| Compound | System | Theory | Result |
|---|---|---|---|
| the first transition state in the aqueous cleavage of the Si-Si bond of Si(OH)3-SiH2F (a cluster model of silicon) by HF | 3 further explicit waters, etchant at 1 mol/L, associative path; at this point: Si-F forms and 2 H transfers | B3LYP-D4/C-PCM | Si-Si distance (bond to the leaving group) 2.331 Å; magnitude of the imaginary frequency 271 cm-1; Si-F distance (forming bond) 1.934 Å; angle between the forming bond and the bond to the leaving group 77 degrees |
| third transition state in the aqueous oxidation of the Si-Si bond of Si(SiH3)F2-SiH3 (a cluster model of silicon) by HO2⁻ | 1 further explicit water, etchant at 1 mol/L, multistep oxidation; at this point: Si-O forms and Si-O breaks | B3LYP-D4/C-PCM | Si-Si distance (bond to the leaving group) 2.359 Å; magnitude of the imaginary frequency 44 cm-1; Si-O distance (forming bond) 2.605 Å; angle between the forming bond and the bond to the leaving group 48 degrees |
| the second transition state in the aqueous cleavage of the Si-Si bond of Si(OH)3-SiF3 (a cluster model of silicon) by OH⁻ | 3 further explicit waters, etchant at 1 mol/L, associative path; at this point: Si-Si breaks | B3LYP-D4/C-PCM | Si-Si distance (bond to the leaving group) 2.854 Å; magnitude of the imaginary frequency 138 cm-1 |
| second transition state in the aqueous oxidation of the Si-Si bond of Si(OH)2-Si on an edge of a ten-atom cage cut from silicon and capped with H, as on a (100) face (a cluster model of silicon) by H2O2 with HCl | 3 further explicit waters, etchant at 1 mol/L, its parts already together, multistep oxidation; at this point: H transfer | B3LYP-D4/C-PCM | Si-Si distance (bond to the leaving group) 2.350 Å; magnitude of the imaginary frequency 306 cm-1 |
| second transition state in the aqueous oxidation of the Si-Si bond of Si(AsH2)(SiH3)(OH)-SiH3 (a cluster model of silicon with arsenic) by H2O2 | 3 further explicit waters, etchant at 1 mol/L, multistep oxidation; at this point: H transfer | B3LYP-D4/C-PCM | Si-Si distance (bond to the leaving group) 2.360 Å; magnitude of the imaginary frequency 577 cm-1 |
| the intermediate in the aqueous oxidation of the Si-Si bond of SiH(OH)-SiH2 in the ring SiH(OH)(SiH2)5 (a cluster model of amorphous silicon) by peracetic acid | 3 further explicit waters, etchant at 1 mol/L, multistep oxidation; at this point: adduct | B3LYP-D4/C-PCM | Si-Si distance (bond to the leaving group) 2.376 Å |
| third transition state in the aqueous cleavage of the Si-Si bond of SiF3-Si(SiH3)2GeH3 (a cluster model of SiGe) by HF | 3 further explicit waters, etchant at 1 mol/L, associative path; at this point: Si-Si breaks and H transfer | B3LYP-D4/C-PCM | Si-Si distance (bond to the leaving group) 3.172 Å; magnitude of the imaginary frequency 54 cm-1 |
| the third intermediate in the aqueous cleavage of the Si-Si bond of SiHF2-SiH3 (a cluster model of silicon) by HF2⁻ with NH4⁺ | 3 further explicit waters, etchant at 1 mol/L, its parts already together, associative path; at this point: with the bond broken and a new group on the center | B3LYP-D4/C-PCM | Si-Si distance (bond to the leaving group) 5.394 Å |
| the third transition state in the aqueous oxidation of the Si-Si bond of Si(OH)3-SiH(SiH3)2 (a cluster model of silicon) by H2O2 | 3 further explicit waters, etchant at 1 mol/L, multistep oxidation; at this point: Si-O forms, Si-Si breaks, O-O breaks and 2 H transfers | B3LYP-D4/C-PCM | Si-Si distance (bond to the leaving group) 2.462 Å; magnitude of the imaginary frequency 459 cm-1 |
| fourth transition state in the aqueous cleavage of the Si-Si bond of Si(SiH3)F2-SiH3 (a cluster model of silicon) by HF2⁻ | 6 further explicit waters, etchant at 1 mol/L, associative path; at this point: 2 H transfers | B3LYP-D4/C-PCM | Si-Si distance (bond to the leaving group) 4.371 Å; magnitude of the imaginary frequency 670 cm-1 |
| the transition state of the gas-phase addition Nb((CH3)3CN)(N(CH3)2)3 + Si2H6 → Nb(SiH3NC(CH3)3)(N(CH3)2)3(SiH3) | singlet path | ωB97X-D3(BJ) | Si-Si distance (breaking bond) 2.56 Å; Si-Si Mayer bond order (breaking bond) 0.61; Nb-Si distance (forming bond) 2.75 Å; Nb-Si Mayer bond order (forming bond) 0.53; Si-N distance (forming bond) 1.86 Å; Si-N Mayer bond order (forming bond) 0.69 |
| the second transition state in the aqueous cleavage of the Si-Si bond of SiF3-SiH2F (a cluster model of silicon) by F⁻ | 3 further explicit waters, etchant at 1 mol/L, associative path; at this point: Si-O forms | B3LYP-D4/C-PCM | Si-Si distance (bond to the leaving group) 2.340 Å; magnitude of the imaginary frequency 80 cm-1; Si-O distance (forming bond) 2.433 Å; angle between the forming bond and the bond to the leaving group 70 degrees |
| the second transition state in the aqueous cleavage of the Si-Si bond of SiH(OH)-Si on an edge of a ten-atom cage cut from silicon and capped with H, as on a (100) face (a cluster model of silicon) by F⁻ with NH4⁺ | 3 further explicit waters, etchant at 1 mol/L, its parts already together, associative path; at this point: Si-Si breaks | B3LYP-D4/C-PCM | Si-Si distance (bond to the leaving group) 3.569 Å; magnitude of the imaginary frequency 37 cm-1 |
| TS3 of HF2⁻ attack on the Si-Si bond of the silicon cluster model Si(SiH3)(OH)2-SiH3 in aqueous solution | 1 further explicit water, etchant at 1 mol/L, associative path; at this point: 2 H transfers | B3LYP-D4/C-PCM | Si-Si distance (bond to the leaving group) 4.570 Å; magnitude of the imaginary frequency 511 cm-1 |
| second transition state for aqueous OH⁻ cleaving the Si-Si bond of the Si model cluster SiF3-SiH2SiH3 | 3 further explicit waters, etchant at 1 mol/L, associative path; at this point: 2 H transfers | B3LYP-D4/C-PCM | Si-Si distance (bond to the leaving group) 2.341 Å; magnitude of the imaginary frequency 302 cm-1 |
| second transition state in the aqueous oxidation of the Si-Si bond of SiH(SiH3)F-SiH3 (a cluster model of silicon) by H2O2 with HF | 3 further explicit waters, etchant at 1 mol/L, its parts already together, multistep oxidation; at this point: 2 Si-O bonds form, Si-Si breaks and O-O breaks | B3LYP-D4/C-PCM | Si-Si distance (bond to the leaving group) 2.423 Å; magnitude of the imaginary frequency 444 cm-1; Si-O distance (forming bond) 2.898 Å; angle between the forming bond and the bond to the leaving group 105 degrees |
| third transition state in the aqueous cleavage of the Si-Si bond of SiH2(SiH3)-SiH3 (a cluster model of silicon) by F⁻ | 2 further explicit waters, etchant at 1 mol/L, associative path; at this point: Si-O forms and H transfer | B3LYP-D4/C-PCM | Si-Si distance (bond to the leaving group) 4.282 Å; magnitude of the imaginary frequency 644 cm-1; Si-O distance (forming bond) 2.123 Å; angle between the forming bond and the bond to the leaving group 43 degrees |
| the third intermediate in the aqueous cleavage of the Si-Si bond of SiF3-Si(GeH3)3 (a cluster model of SiGe) by OH⁻ | 3 further explicit waters, etchant at 1 mol/L, associative path; at this point: with the bond broken and a new group on the center | B3LYP-D4/C-PCM | Si-Si distance (bond to the leaving group) 4.172 Å |
| second transition state in the aqueous cleavage of the Si-Si bond of SiH(OSiH3)2-SiH3 (a cluster model of silicon's native oxide) by water (helped by H3PO4) | 3 further explicit waters, etchant at 1 mol/L, associative path; at this point: Si-Si breaks and 2 H transfers | B3LYP-D4/C-PCM | Si-Si distance (bond to the leaving group) 3.068 Å; magnitude of the imaginary frequency 131 cm-1 |
| transition state of the gas-phase oxidative addition Rh(C2H4)2(acac) + Si2H6 → Rh(C2H4)2(SiH3)2(acac) | singlet path; acac: acetylacetonate | ωB97X-D3(BJ) | Si-Si distance (breaking bond) 2.41 Å; Si-Si Mayer bond order (breaking bond) 0.82; Rh-Si distance (shorter forming bond) 2.70 Å; Rh-Si Mayer bond order (shorter forming bond) 0.32; Rh-Si distance (longer forming bond) 2.87 Å; Rh-Si Mayer bond order (longer forming bond) 0.21 |
| third transition state in the aqueous cleavage of the Si-Si bond of SiF-Si at a corner of a ten-atom cage cut from silicon and capped with H, as on a (111) face (a cluster model of silicon) by HF2⁻ with NH4⁺ | 3 further explicit waters, etchant at 1 mol/L, its parts already together, associative path; at this point: 2 H transfers | B3LYP-D4/C-PCM | Si-Si distance (bond to the leaving group) 3.841 Å; magnitude of the imaginary frequency 1054 cm-1 |
| gas-phase adduct of Mo(CH2CHCHCH2)2 with Si2H6 preceding oxidative addition to form Mo(CH2CHCHCH2)2(SiH3)2 | triplet | ωB97X-D3(BJ) | Si-Si distance (bond that the reaction breaks) 2.34 Å; Si-Si Mayer bond order (bond that the reaction breaks) 0.91; Mo-Si distance (shorter bond that the reaction forms) 2.55 Å; Mo-Si Mayer bond order (shorter bond that the reaction forms) 0.61; Mo-Si distance (longer bond that the reaction forms) 3.83 Å; Mo-Si Mayer bond order (longer bond that the reaction forms) 0.03 |
| the second intermediate in the aqueous cleavage of the Si-Si bond of Si(SiH3)(OH)2-SiH3 (a cluster model of silicon) by F⁻ | no further explicit waters, etchant at 1 mol/L, associative path; at this point: with the bond broken and a new group on the center | B3LYP-D4/C-PCM | Si-Si distance (bond to the leaving group) 4.104 Å; Si-F distance (new bond) 1.634 Å; angle between the new bond and the bond to the leaving group 107 degrees |
| intermediate in the aqueous oxidation of the Si-Si bond of SiH(SiH3)(OH)-SiH3 (a cluster model of silicon) by peracetic acid with HF | 3 further explicit waters, etchant at 1 mol/L, its parts already together, multistep oxidation; at this point: adduct | B3LYP-D4/C-PCM | Si-Si distance (bond to the leaving group) 2.347 Å |